Computed values

formula & symmetry & case & observed & method & remark & ionization potential [eV] \\
\hline
4H-SnS2 & P63mc & sheet, 1 layer & SnS2 (P-3m1): ionisation energy = 6.44 eV (single crystal, 300 K, slight surface contamination, possible band bending, XPS) & HSE06@PBE & - & 7.32 \\
In2PAs & P3m1 & (11-20) surface, 6.3 Å film & - & BLYP & - & 5.07 \\
WS$_{2}$ & - & neutral V$_{\mathrm{W}}$ center in a sheet, under +1.2% of biaxial strain in its plane, 36-atom cell & - & LDA & - & 5.84 \\
HfTiO4 & I-4m2 & (100) surface, 7.8 Å film & - & LDA & - & 7.00 \\
rhombohedral PbSnSSe(11-20) slab & R3m & 6.3 Å film & - & HSEsol & - & 4.50 \\
monoclinic CdHg$_{4}$ZnSe$_{6}$(010) slab & Cm & 12.8 Å film & - & PBE+D3(BJ) & - & 5.47 \\
zinc-blende SiGe & F-43m & (110) surface, 5.9 Å film, hydrogen-capped & - & r2SCAN & - & 4.84 \\
rhombohedral KInS$_{2}$(11-20) slab & R-3m & 3.9 Å film & - & PBEsol & - & 5.37 \\
Ga5AlN6 & P31m & (10-10) surface, 9.5 Å film & - & r2SCAN & - & 6.11 \\
InGaSb2 & P3m1 & (11-20) surface, 6.7 Å film & - & PBEsol & - & 4.92 \\
Bi2SSeTe & R3m & sheet, 2 layers & - & RPBE+D3 & doubtful & 5.87 \\
rhombohedral NaLuS$_{2}$(11-20) slab & R-3m & 5.8 Å film & - & PBE & - & 4.27 \\
orthorhombic tridymite (SiO$_{2}$) & C222$_{1}$ & (110) surface, 4.4 Å film & SiO2 (amorphous): ionisation energy = 9.4 eV & PBEsol & - & 8.45 \\
hexagonal NaSnP(11-20) slab & P6$_{3}$mc & 3.8 Å film & - & HSE06@PBE & - & 4.13 \\
monoclinic InGa$_{2}$Al$_{3}$N$_{6}$(010) slab & Cm & 14.4 Å film & - & PBEsol & - & 6.09 \\
GaAs(110) slab & - & 6.1 Å film & ionisation energy = 5.47 eV (single crystal, (110) face, cleaved surface, photoelectric yield spectra) & PBE+D3(BJ) & - & 4.98 \\
half-Heusler TiNiSi(110) slab & - & 3.9 Å film & - & PBE & - & 4.10 \\
AlN(10-10) slab & - & 13.5 Å film & AlN (P63mc): ionisation energy = 9.5 eV (air-exposed epitaxial film, unchanged after sputter and anneal, synchrotron ARUPS) & PBE & - & 5.66 \\
ε-GaTe & - & nanosheet, 2 layers & GaTe (C2/m): ionisation energy = 4.95 eV & PBE+D3(BJ) & doubtful & 4.83 \\
rhombohedral CrCl$_{3}$ & - & nanosheet, 1 layer & - & vdW-DF-cx & - & 6.47 \\
trigonal Mg$_{6}$S$_{3}$Te$_{2}$Se(10-10) slab & P31m & 19.2 Å film & - & PBE & - & 5.87 \\
ScTlS2 & P63/mmc & (11-20) surface, 9.3 Å film & - & HSE06 & - & 4.71 \\
rhombohedral GaBP$_{2}$(11-20) slab & R3m & 3.5 Å film & - & LDA & - & 5.84 \\
trigonal YAlInN$_{3}$(11-20) slab & P3m1 & 4.8 Å film & - & r2SCAN0 & - & 4.60 \\